Simulation summary

Within r²SCAN, cleavage fracture on a (100) plane decorated with Zr_Cu substitutional defects in Cu (Fm-3m) (Zr areal density 3.92 nm⁻², i.e. 1 per 4 in-plane primitive cells, uncharged cell, interlayer spacing 1.79 Å at the cut) is found to have a decohesion stress at 0.25 Å opening without atomic relaxation of 16.6 GPa, a decohesion stress at 0.45 Å opening without atomic relaxation of 21.7 GPa, a decohesion stress at 0.61 Å opening without atomic relaxation of 22.7 GPa, a decohesion stress at 0.65 Å opening without atomic relaxation of 22.6 GPa, a decohesion stress at 0.9 Å opening without atomic relaxation of 20.7 GPa and a decohesion stress at 1.4 Å opening without atomic relaxation of 13.2 GPa.

Cleavage fracture on a (0001) plane decorated with Al_Ru substitutional defects in Ru (P63/mmc) (Al areal density 7.9 nm⁻², i.e. 1 per 2 in-plane primitive cells, uncharged cell, interlayer spacing 2.13 Å at the cut) was studied in r²SCAN (remark: r2SCAN probably overstates the clean faces' magnetism), where its decohesion stress at 0.25 Å opening without atomic relaxation equals 27.1 GPa, its decohesion stress at 0.45 Å opening without atomic relaxation equals 33.2 GPa, its decohesion stress at 0.54 Å opening without atomic relaxation equals 33.7 GPa, its decohesion stress at 0.65 Å opening without atomic relaxation equals 33.1 GPa, its decohesion stress at 0.9 Å opening without atomic relaxation equals 28.2 GPa and its decohesion stress at 1.4 Å opening without atomic relaxation equals 16.6 GPa.

Cleavage fracture on a (100) plane decorated with Mg_Mo substitutional defects in Mo (Im-3m) (Mg areal density 2.52 nm⁻², i.e. 1 per 4 in-plane primitive cells, uncharged cell, interlayer spacing 1.58 Å at the cut) was studied in r²SCAN (remark: r2SCAN probably overstates the clean faces' magnetism), where its decohesion stress at 2.2 Å opening without atomic relaxation equals 10.9 GPa.